Calculations on ordered TiPdCuIn$_{0.5}$Al$_{0.5}$ in P-4m2 with r2SCAN yield a real part of the dielectric function at 633 nm of 2.7 and an ε$_2$ at 633 nm of 14. Calculations on FeMnZr$_2$ in P4/mmm with r2SCAN yield a real part of the dielectric function at 633 nm of 0.55 and an ε$_2$ at 633 nm of 14. With r2SCAN, we obtain for Zr6Al2P in P-62m a real part of the dielectric function at 633 nm of -4.6 and an ε$_2$ at 633 nm of 19. With r2SCAN, we obtain for AuIn$_2$Pd$_2$ in Cmc2$_1$ a real part of the dielectric function at 633 nm of -7.6 and an ε$_2$ at 633 nm of 14. With r2SCAN, we obtain for MoReTi in Cmcm a real part of the dielectric function at 633 nm of 5.6 and an ε$_2$ at 633 nm of 32. With r2SCAN, we obtain for Al$_2$Ga$_5$Zn$_4$ in Immm a real part of the dielectric function at 633 nm of -47 and an ε$_2$ at 633 nm of 37. With r2SCAN, we obtain for Ca$_5$Pt$_3$ in P6$_3$/mcm a real part of the dielectric function at 633 nm of -8.1 and an ε$_2$ at 633 nm of 14. With r2SCAN, we obtain for Sr2Pt2Cd in Immm a real part of the dielectric function at 633 nm of -0.62 and an ε$_2$ at 633 nm of 10. With r2SCAN, we obtain for Al$_3$Sr$_3$Zn$_8$ in Immm a real part of the dielectric function at 633 nm of -13 and an ε$_2$ at 633 nm of 23. Calculations on Au$_2$MgZn$_4$ in P4$_2$/mnm with r2SCAN yield a real part of the dielectric function at 633 nm of -9.4 and an ε$_2$ at 633 nm of 19. With r2SCAN, we obtain for Ga$_2$Pd$_3$Sr in P6/mmm a real part of the dielectric function at 633 nm of -10 and an ε$_2$ at 633 nm of 16. Calculations on AgInZn$_6$ in Pmm2 with r2SCAN yield a real part of the dielectric function at 633 nm of -38 and an ε$_2$ at 633 nm of 39. With r2SCAN, we obtain for Ti4MoCu in P4/mmm a real part of the dielectric function at 633 nm of -3.7 and an ε$_2$ at 633 nm of 25. Calculations on Ti2S3 in P-31c with r2SCAN yield a real part of the dielectric function at 633 nm of 3.9 and an ε$_2$ at 633 nm of 6.4. Calculations on ordered ScPtIn$_{0.5}$Ga$_{1.5}$ in Cm with r2SCAN yield a real part of the dielectric function at 633 nm of 0.62 and an ε$_2$ at 633 nm of 21. Calculations on GaPdSc in Pnma with r2SCAN yield a real part of the dielectric function at 633 nm of -3.1 and an ε$_2$ at 633 nm of 14.